Computed values

[r2SCAN+D3(BJ)] BiInSb6Te12 [P1], Cd substituting for Sb (site 4 of 6), 1 in 12: substitution energy = -0.29 eV
[DFT-r2SCAN] C15 NbCr₂ [Fd3̄m, cubic], iridium-for-chromium substitution (Ir_Cr), 1 in 16: density of states within about 0.4 eV of the Fermi level = 1.115 states/eV per atom
[DFT-HSE06] KGeVCl6 [P312], (11-20) surface, 9.8 Å film: ionization potential = 7.15 eV
[optPBE-vdW] Cu3V2O8, (001) film, about 12 Å thick, with S for the outermost O: net magnetic moment = 0.08 μB per atom
[optPBE-vdW] L12 TaRh₃(111) surface, 8.9 Å film (remark: doubtful: it includes the strain energy of another functional's geometry): surface energy = 2.51 J/m²
[DFT-r2SCAN] SrTiPt₂Al [I4̄m2, tetragonal]: density of states within about 0.4 eV of the Fermi level = 0.867 states/eV per atom
[DFT-PBEsol] Be₁₇Ta₂ [R3̄m, rhombohedral], neutral beryllium vacancy defect (Vac_Be) (12-fold site), 38-atom cell, Ta-rich: formation energy = 1.58 eV
[DFT-r2SCAN] Cu₄InSb [F4̄3m, cubic]: volume = 15.4 Å³ per atom
[DFT-HSE06] Sc₂LiAlGa [Pmc2₁, orthorhombic]: density of states within about 0.4 eV of the Fermi level = 0.557 states/eV per atom, energy of mixing from Sc2LiGa2 and Sc2LiAl2 in the P4/mbm structure = -0.893 meV/atom
[DFT-r2SCAN] FrOsF6 [R-3], neutral Li interstitial, 24-atom cell: net spin moment of the cell = 8 μB, largest spin moment on one atom = 2.143 μB
[mBEEF] FrK₂NbO₄ [I4̄2m, tetragonal] (remark: doubtful: it includes the strain energy of another functional's geometry): formation energy = -2.46 eV per atom
[DFT-PBEsol] TlHgInBr₅Cl [P1, triclinic]: highest zone-centre vibration of the computed cell = 233.6 cm⁻¹, Poisson's ratio (Hill average) = 0.368, longitudinal speed of sound in a polycrystal = 2.102 km/s, transverse speed of sound in a polycrystal = 0.959 km/s, elastic Debye temperature = 100.1 K